Computed values

rev-vdW-DF2 predicts that solid Co(C5Me5)2 (molecular crystal, space group Cmce, 2 formula units per primitive cell) (remark: the crystal has an imaginary mode) has a mean Co-C bond length of 2.094 Å, a shortest intermolecular C-C contact of 3.42 Å, a shortest intermolecular C-H contact of 2.85 Å and a shortest intermolecular H-H contact of 2.41 Å.